## Pb2ZnFeO6 [R3, rhombohedral]
PET-OMat-S (machine-learned potential) results
elastic constant C44: 47.98 GPa
Poisson's ratio (Hill average): 0.321
longitudinal speed of sound in a polycrystal: 4.829 km/s
transverse speed of sound in a polycrystal: 2.482 km/s
elastic Debye temperature: 351.7 K

## TiCr2S6 [C2/m], -0.75% uniaxial strain along [010]
r²SCAN+rVV10 results
volume: 17.8 Å³/atom

## MnHfSb [P4/nmm, tetragonal]
DFT (r2SCAN) results
density: 10.55 g/cm³
mean distance to the nearest neighbour: 2.646 Å
lattice constant a: 4.234 Å
lattice constant c: 6.236 Å
mean distance from the Hf site to its 4 nearest neighbours: 2.667 Å

## NiCs2F5 [P4/mmm, tetragonal]
rMS-RPBEl results
net magnetic moment: 0.00 μB/atom